Boltzmann equation in PET-MAD, on a structure that the potential relaxed and DFT didn't run on Ca3SeF4 in P4/mmm, temperature: 300 finished: wave-like tunneling fraction of κ_L at 300 K from the Boltzmann transport equation with a machine learning potential = 6 %, fractional four-phonon scattering rate Γ_4/Γ_tot of heat-carrying phonons at 300 K from the Boltzmann transport equation (BTE) using an ML interatomic potential = 11 %, thermal-conductivity-weighted median phonon mean free path at 300 K from the BTE with a machine-learning interatomic potential = 7.4 nm
Boltzmann equation in PET-MAD, on a structure that the potential relaxed and DFT didn't run on Zr2N2Te in P63/mmc, temperature: 300 finished: wave-like tunneling fraction of κ_L at 300 K from the Boltzmann transport equation with a machine learning potential = 1 %, fractional four-phonon scattering rate Γ_4/Γ_tot of heat-carrying phonons at 300 K from the Boltzmann transport equation (BTE) using an ML interatomic potential = 5 %, thermal-conductivity-weighted median phonon mean free path at 300 K from the BTE with a machine-learning interatomic potential = 35.1 nm
Boltzmann equation in PET-MAD, on a structure that the potential relaxed and DFT didn't run on Cs2SiP2 in Ibam, temperature: 300 finished: wave-like tunneling fraction of κ_L at 300 K from the Boltzmann transport equation with a machine learning potential = 4 %, fractional four-phonon scattering rate Γ_4/Γ_tot of heat-carrying phonons at 300 K from the Boltzmann transport equation (BTE) using an ML interatomic potential = 14 %, thermal-conductivity-weighted median phonon mean free path at 300 K from the BTE with a machine-learning interatomic potential = 12.2 nm
Boltzmann equation in PET-OMat, on a structure that the potential relaxed and DFT didn't run on Sr2HgUO6 in P21/c, temperature: 300 finished: wave-like tunneling fraction of κ_L at 300 K from the Boltzmann transport equation with a machine learning potential = 15 %, fractional four-phonon scattering rate Γ_4/Γ_tot of heat-carrying phonons at 300 K from the Boltzmann transport equation (BTE) using an ML interatomic potential = 18 %, thermal-conductivity-weighted median phonon mean free path at 300 K from the BTE with a machine-learning interatomic potential = 12.5 nm
Boltzmann equation in PET-MAD, on a structure that the potential relaxed and DFT didn't run on AcSbO4 in C2/c, temperature: 300 finished: wave-like tunneling fraction of κ_L at 300 K from the Boltzmann transport equation with a machine learning potential = 5 %, fractional four-phonon scattering rate Γ_4/Γ_tot of heat-carrying phonons at 300 K from the Boltzmann transport equation (BTE) using an ML interatomic potential = 6 %, thermal-conductivity-weighted median phonon mean free path at 300 K from the BTE with a machine-learning interatomic potential = 34.9 nm
Boltzmann equation in PET-MAD, on a structure that the potential relaxed and DFT didn't run on BaAl2Si2O8 (barium aluminosilicate) in P321, temperature: 300 finished: wave-like tunneling fraction of κ_L at 300 K from the Boltzmann transport equation with a machine learning potential = 7 %, fractional four-phonon scattering rate Γ_4/Γ_tot of heat-carrying phonons at 300 K from the Boltzmann transport equation (BTE) using an ML interatomic potential = 12 %, thermal-conductivity-weighted median phonon mean free path at 300 K from the BTE with a machine-learning interatomic potential = 8.6 nm
Boltzmann equation in PET-MAD, on a structure that the potential relaxed and DFT didn't run on KBeSb in P63/mmc, temperature: 300, grain: 50 finished: wave-like tunneling fraction of κ_L at 300 K from the Boltzmann transport equation with a machine learning potential = 0.0 %, fractional four-phonon scattering rate Γ_4/Γ_tot of heat-carrying phonons at 300 K from the Boltzmann transport equation (BTE) using an ML interatomic potential = 30 %, thermal-conductivity-weighted median phonon mean free path at 300 K from the BTE with a machine-learning interatomic potential = 35.2 nm, mean phonon thermal conductivity κ_ph at 300 K and 50 nm grain size from the Boltzmann transport equation with a machine-learned interatomic potential = 4.45 W/m-K
Boltzmann equation in PET-OMat, on a structure that the potential relaxed and DFT didn't run on LaLuO3 (lanthanum lutetium oxide) in R3c, temperature: 300 finished: wave-like tunneling fraction of κ_L at 300 K from the Boltzmann transport equation with a machine learning potential = 5 %, fractional four-phonon scattering rate Γ_4/Γ_tot of heat-carrying phonons at 300 K from the Boltzmann transport equation (BTE) using an ML interatomic potential = 5 %, thermal-conductivity-weighted median phonon mean free path at 300 K from the BTE with a machine-learning interatomic potential = 68.2 nm
Boltzmann equation in PET-MAD, on a structure that the potential relaxed and DFT didn't run on LiBaScO3 in Cmcm, temperature: 300 finished: wave-like tunneling fraction of κ_L at 300 K from the Boltzmann transport equation with a machine learning potential = 6 %, fractional four-phonon scattering rate Γ_4/Γ_tot of heat-carrying phonons at 300 K from the Boltzmann transport equation (BTE) using an ML interatomic potential = 7 %, thermal-conductivity-weighted median phonon mean free path at 300 K from the BTE with a machine-learning interatomic potential = 14.2 nm
Boltzmann equation in PET-MAD, on a structure that the potential relaxed and DFT didn't run on SrBeF4 (strontium fluoroberyllate) in I41/a, temperature: 300 finished: wave-like tunneling fraction of κ_L at 300 K from the Boltzmann transport equation with a machine learning potential = 13 %, fractional four-phonon scattering rate Γ_4/Γ_tot of heat-carrying phonons at 300 K from the Boltzmann transport equation (BTE) using an ML interatomic potential = 10 %, thermal-conductivity-weighted median phonon mean free path at 300 K from the BTE with a machine-learning interatomic potential = 8.9 nm
Boltzmann equation in PET-OMAD, on a structure that the potential relaxed and DFT didn't run on CsKPdAs2 in Cmcm, temperature: 300 finished: wave-like tunneling fraction of κ_L at 300 K from the Boltzmann transport equation with a machine learning potential = 14 %, fractional four-phonon scattering rate Γ_4/Γ_tot of heat-carrying phonons at 300 K from the Boltzmann transport equation (BTE) using an ML interatomic potential = 16 %, thermal-conductivity-weighted median phonon mean free path at 300 K from the BTE with a machine-learning interatomic potential = 9.3 nm
Boltzmann equation in PET-MAD, on a structure that the potential relaxed and DFT didn't run on CsNi2CoO6 in P-31m, temperature: 300 finished: wave-like tunneling fraction of κ_L at 300 K from the Boltzmann transport equation with a machine learning potential = 2 %, fractional four-phonon scattering rate Γ_4/Γ_tot of heat-carrying phonons at 300 K from the Boltzmann transport equation (BTE) using an ML interatomic potential = 4 %, thermal-conductivity-weighted median phonon mean free path at 300 K from the BTE with a machine-learning interatomic potential = 48.0 nm
Boltzmann equation in PET-MAD, on a structure that the potential relaxed and DFT didn't run on KGaSnO4 in C2/m, temperature: 300 finished: wave-like tunneling fraction of κ_L at 300 K from the Boltzmann transport equation with a machine learning potential = 8 %, fractional four-phonon scattering rate Γ_4/Γ_tot of heat-carrying phonons at 300 K from the Boltzmann transport equation (BTE) using an ML interatomic potential = 5 %, thermal-conductivity-weighted median phonon mean free path at 300 K from the BTE with a machine-learning interatomic potential = 13.7 nm
Boltzmann equation in PET-MAD, on a structure that the potential relaxed and DFT didn't run on RbGaBr2F2 in P4/mmm, temperature: 300 finished: wave-like tunneling fraction of κ_L at 300 K from the Boltzmann transport equation with a machine learning potential = 6 %, fractional four-phonon scattering rate Γ_4/Γ_tot of heat-carrying phonons at 300 K from the Boltzmann transport equation (BTE) using an ML interatomic potential = 14 %, thermal-conductivity-weighted median phonon mean free path at 300 K from the BTE with a machine-learning interatomic potential = 6.5 nm
Boltzmann equation in PET-MAD, on a structure that the potential relaxed and DFT didn't run on Cs2S (caesium sulfide) in Pnma, temperature: 300 finished: wave-like tunneling fraction of κ_L at 300 K from the Boltzmann transport equation with a machine learning potential = 28 %, fractional four-phonon scattering rate Γ_4/Γ_tot of heat-carrying phonons at 300 K from the Boltzmann transport equation (BTE) using an ML interatomic potential = 19 %, thermal-conductivity-weighted median phonon mean free path at 300 K from the BTE with a machine-learning interatomic potential = 5.0 nm
Boltzmann equation in PET-MAD, on a structure that the potential relaxed and DFT didn't run on SrMg2TeO6 in C2/m, temperature: 300 finished: wave-like tunneling fraction of κ_L at 300 K from the Boltzmann transport equation with a machine learning potential = 3 %, fractional four-phonon scattering rate Γ_4/Γ_tot of heat-carrying phonons at 300 K from the Boltzmann transport equation (BTE) using an ML interatomic potential = 4 %, thermal-conductivity-weighted median phonon mean free path at 300 K from the BTE with a machine-learning interatomic potential = 20.0 nm
Boltzmann equation in PET-MAD, on a structure that the potential relaxed and DFT didn't run on NaTaS2 in P-6m2, temperature: 300 finished: wave-like tunneling fraction of κ_L at 300 K from the Boltzmann transport equation with a machine learning potential = 0.0 %, fractional four-phonon scattering rate Γ_4/Γ_tot of heat-carrying phonons at 300 K from the Boltzmann transport equation (BTE) using an ML interatomic potential = 17 %, thermal-conductivity-weighted median phonon mean free path at 300 K from the BTE with a machine-learning interatomic potential = 60.4 nm
Boltzmann equation in PET-MAD, on a structure that the potential relaxed and DFT didn't run on LaPO4 in P6222, temperature: 300 finished: wave-like tunneling fraction of κ_L at 300 K from the Boltzmann transport equation with a machine learning potential = 12 %, fractional four-phonon scattering rate Γ_4/Γ_tot of heat-carrying phonons at 300 K from the Boltzmann transport equation (BTE) using an ML interatomic potential = 15 %, thermal-conductivity-weighted median phonon mean free path at 300 K from the BTE with a machine-learning interatomic potential = 12.9 nm
Boltzmann equation in PET-MAD, on a structure that the potential relaxed and DFT didn't run on IrSbS in Pmn21, temperature: 300 finished: wave-like tunneling fraction of κ_L at 300 K from the Boltzmann transport equation with a machine learning potential = 0.0 %, fractional four-phonon scattering rate Γ_4/Γ_tot of heat-carrying phonons at 300 K from the Boltzmann transport equation (BTE) using an ML interatomic potential = 4 %, thermal-conductivity-weighted median phonon mean free path at 300 K from the BTE with a machine-learning interatomic potential = 119.1 nm
Boltzmann equation in PET-MAD, on a structure that the potential relaxed and DFT didn't run on ordered Rb0.5K0.5BeSb in P-6m2, temperature: 300, grain: 50 finished: wave-like tunneling fraction of κ_L at 300 K from the Boltzmann transport equation with a machine learning potential = 0.0 %, fractional four-phonon scattering rate Γ_4/Γ_tot of heat-carrying phonons at 300 K from the Boltzmann transport equation (BTE) using an ML interatomic potential = 33 %, thermal-conductivity-weighted median phonon mean free path at 300 K from the BTE with a machine-learning interatomic potential = 25.5 nm, mean phonon thermal conductivity κ_ph at 300 K and 50 nm grain size from the Boltzmann transport equation with a machine-learned interatomic potential = 3.5 W/m-K
Boltzmann equation in PET-MAD, on a structure that the potential relaxed and DFT didn't run on Tl2HfSe3 in P21/m, temperature: 300 finished: wave-like tunneling fraction of κ_L at 300 K from the Boltzmann transport equation with a machine learning potential = 14 %, fractional four-phonon scattering rate Γ_4/Γ_tot of heat-carrying phonons at 300 K from the Boltzmann transport equation (BTE) using an ML interatomic potential = 13 %, thermal-conductivity-weighted median phonon mean free path at 300 K from the BTE with a machine-learning interatomic potential = 9.4 nm
Boltzmann equation in PET-MAD, on a structure that the potential relaxed and DFT didn't run on TlLaSe2 in P63/mmc, temperature: 300 finished: wave-like tunneling fraction of κ_L at 300 K from the Boltzmann transport equation with a machine learning potential = 7 %, fractional four-phonon scattering rate Γ_4/Γ_tot of heat-carrying phonons at 300 K from the Boltzmann transport equation (BTE) using an ML interatomic potential = 20 %, thermal-conductivity-weighted median phonon mean free path at 300 K from the BTE with a machine-learning interatomic potential = 5.1 nm
Boltzmann equation in PET-MAD, on a structure that the potential relaxed and DFT didn't run on KInSi in P-6m2, temperature: 300, grain: 50 finished: wave-like tunneling fraction of κ_L at 300 K from the Boltzmann transport equation with a machine learning potential = 1 %, fractional four-phonon scattering rate Γ_4/Γ_tot of heat-carrying phonons at 300 K from the Boltzmann transport equation (BTE) using an ML interatomic potential = 24 %, thermal-conductivity-weighted median phonon mean free path at 300 K from the BTE with a machine-learning interatomic potential = 39.0 nm, mean phonon thermal conductivity κ_ph at 300 K and 50 nm grain size from the Boltzmann transport equation with a machine-learned interatomic potential = 2.87 W/m-K
Boltzmann equation in PET-MAD, on a structure that the potential relaxed and DFT didn't run on Ca2CdBr6 in P312, temperature: 300 finished: wave-like tunneling fraction of κ_L at 300 K from the Boltzmann transport equation with a machine learning potential = 21 %, fractional four-phonon scattering rate Γ_4/Γ_tot of heat-carrying phonons at 300 K from the Boltzmann transport equation (BTE) using an ML interatomic potential = 17 %, thermal-conductivity-weighted median phonon mean free path at 300 K from the BTE with a machine-learning interatomic potential = 11.7 nm
Boltzmann equation in PET-MAD, on a structure that the potential relaxed and DFT didn't run on Y2Si2O7 (yttrium pyrosilicate) in C2/m, temperature: 300 finished: wave-like tunneling fraction of κ_L at 300 K from the Boltzmann transport equation with a machine learning potential = 3 %, fractional four-phonon scattering rate Γ_4/Γ_tot of heat-carrying phonons at 300 K from the Boltzmann transport equation (BTE) using an ML interatomic potential = 14 %, thermal-conductivity-weighted median phonon mean free path at 300 K from the BTE with a machine-learning interatomic potential = 33.1 nm
Boltzmann equation in PET-MAD, on a structure that the potential relaxed and DFT didn't run on PtHfSe2S2 in P-3m1, temperature: 300 finished: wave-like tunneling fraction of κ_L at 300 K from the Boltzmann transport equation with a machine learning potential = 0.0 %, fractional four-phonon scattering rate Γ_4/Γ_tot of heat-carrying phonons at 300 K from the Boltzmann transport equation (BTE) using an ML interatomic potential = 8 %, thermal-conductivity-weighted median phonon mean free path at 300 K from the BTE with a machine-learning interatomic potential = 83.5 nm
Boltzmann equation in PET-MAD, on a structure that the potential relaxed and DFT didn't run on KSbO3 (potassium metaantimonate) in R-3, temperature: 300 finished: wave-like tunneling fraction of κ_L at 300 K from the Boltzmann transport equation with a machine learning potential = 3 %, fractional four-phonon scattering rate Γ_4/Γ_tot of heat-carrying phonons at 300 K from the Boltzmann transport equation (BTE) using an ML interatomic potential = 5 %, thermal-conductivity-weighted median phonon mean free path at 300 K from the BTE with a machine-learning interatomic potential = 39.1 nm
Boltzmann equation in PET-MAD, on a structure that the potential relaxed and DFT didn't run on NaTeO2F in Pnma, temperature: 300 finished: wave-like tunneling fraction of κ_L at 300 K from the Boltzmann transport equation with a machine learning potential = 28 %, fractional four-phonon scattering rate Γ_4/Γ_tot of heat-carrying phonons at 300 K from the Boltzmann transport equation (BTE) using an ML interatomic potential = 16 %, thermal-conductivity-weighted median phonon mean free path at 300 K from the BTE with a machine-learning interatomic potential = 3.2 nm
Boltzmann equation in PET-MAD, on a structure that the potential relaxed and DFT didn't run on Ba2ZnAs2 in Ibam, temperature: 300 finished: wave-like tunneling fraction of κ_L at 300 K from the Boltzmann transport equation with a machine learning potential = 11 %, fractional four-phonon scattering rate Γ_4/Γ_tot of heat-carrying phonons at 300 K from the Boltzmann transport equation (BTE) using an ML interatomic potential = 6 %, thermal-conductivity-weighted median phonon mean free path at 300 K from the BTE with a machine-learning interatomic potential = 12.3 nm
Boltzmann equation in PET-MAD, on a structure that the potential relaxed and DFT didn't run on Rb2KSbO3 in P213, temperature: 300 finished: wave-like tunneling fraction of κ_L at 300 K from the Boltzmann transport equation with a machine learning potential = 38 %, fractional four-phonon scattering rate Γ_4/Γ_tot of heat-carrying phonons at 300 K from the Boltzmann transport equation (BTE) using an ML interatomic potential = 21 %, thermal-conductivity-weighted median phonon mean free path at 300 K from the BTE with a machine-learning interatomic potential = 8.3 nm
Boltzmann equation in PET-MAD, on a structure that the potential relaxed and DFT didn't run on BaMg2Bi2 in P-3m1, temperature: 300 finished: wave-like tunneling fraction of κ_L at 300 K from the Boltzmann transport equation with a machine learning potential = 1 %, fractional four-phonon scattering rate Γ_4/Γ_tot of heat-carrying phonons at 300 K from the Boltzmann transport equation (BTE) using an ML interatomic potential = 16 %, thermal-conductivity-weighted median phonon mean free path at 300 K from the BTE with a machine-learning interatomic potential = 32.0 nm
Boltzmann equation in PET-OMAD, on a structure that the potential relaxed and DFT didn't run on PdAu2O4 in Cmmm, temperature: 300 finished: wave-like tunneling fraction of κ_L at 300 K from the Boltzmann transport equation with a machine learning potential = 0.0 %, fractional four-phonon scattering rate Γ_4/Γ_tot of heat-carrying phonons at 300 K from the Boltzmann transport equation (BTE) using an ML interatomic potential = 7 %, thermal-conductivity-weighted median phonon mean free path at 300 K from the BTE with a machine-learning interatomic potential = 97.8 nm